Q: What does PBE give for the (100) facet of ZrPtGe2 in Pmn21 (slab thickness = 4.1 Å)?
A: The mean distance to the nearest neighbour is 2.645 Å, the distance between the film's outermost nuclei is 3.010 Å and the shortest distance between two atoms is 2.612 Å.

Task: estimate the r²SCAN result for the (100) surface of Ag3PS4 in Pmn21 (7.5 Å film).
Answer: mean distance to the nearest neighbour 2.202 Å, distance between the film's outermost nuclei 7.180 Å and shortest distance between two atoms 2.012 Å

Task: estimate the PBE+D3(BJ) result for a freestanding sheet of MoReS4 in C2/m (layer number N = 1).
Answer: mean distance to the nearest neighbour 2.390 Å, height between the outermost atoms 3.304 Å, lattice constant a 3.101 Å and lattice constant b 5.493 Å

Q: What does LDA give for the (010) surface of ScCoSi in Pnma (7.9 Å film)?
A: The mean distance to the nearest neighbour is 2.348 Å, the distance between the film's outermost nuclei is 6.092 Å and the shortest distance between two atoms is 2.216 Å.

Q: What does PBE+D3(BJ) give for a freestanding sheet of SnGeSe4 in P2/m (layer number N = 1)?
A: The mean distance to the nearest neighbour is 2.609 Å, the height between the outermost atoms is 3.149 Å, the lattice constant a is 3.708 Å and the lattice constant b is 6.432 Å.

Q: What does PBEsol give for the (110) surface of PdSe2 in Pa-3 (4.5 Å film)?
A: The mean distance to the nearest neighbour is 2.378 Å, the distance between the film's outermost nuclei is 4.667 Å and the shortest distance between two atoms is 2.318 Å.

Task: estimate the PBE+D3(BJ) result for a freestanding sheet of Bi2Te2S in R-3m (2-layer).
Answer: mean distance to the nearest neighbour 3.006 Å, height between the outermost atoms 16.85 Å and mean spacing of the layers 9.814 Å

Q: What does PBEsol give for the (001) facet of PbWS4 in I41/a (slab thickness = 11.6 Å)?
A: The mean distance to the nearest neighbour is 2.312 Å, the distance between the film's outermost nuclei is 10.26 Å and the shortest distance between two atoms is 2.185 Å.

Task: estimate the r²SCAN result for the (001) facet of YNbO4 (yttrium niobate) in P2/c (slab thickness = 7.9 Å).
Answer: mean distance to the nearest neighbour 1.937 Å, distance between the film's outermost nuclei 7.254 Å and shortest distance between two atoms 1.832 Å

Q: What does PBEsol give for the (110) facet of stishovite (silicon dioxide) in P42/mnm (slab thickness = 5.9 Å)?
A: The mean distance to the nearest neighbour is 1.701 Å, the distance between the film's outermost nuclei is 5.511 Å and the shortest distance between two atoms is 1.662 Å.

Q: What does PBE give for the (110) facet of LiCuO in I4/mmm (slab thickness = 18.1 Å)?
A: The mean distance to the nearest neighbour is 1.896 Å, the distance between the film's outermost nuclei is 16.11 Å and the shortest distance between two atoms is 1.847 Å.

Q: What does PBE+D3(BJ) give for a freestanding sheet of InGaS2 in R3m (2-layer)?
A: The mean distance to the nearest neighbour is 2.443 Å, the height between the outermost atoms is 12.83 Å and the mean spacing of the layers is 7.895 Å.